DFT-HSE06 run on monoclinic HfO2, Mg-on-Hf substitution adjacent to an interstitial Li atom (Mg(Hf)–Li(i)) finished: pair binding energy for Fermi level in the middle of the gap (energy released on pairing) = 1.24 eV, pair binding energy for neutral defects (energy released on pairing) = 4.70 eV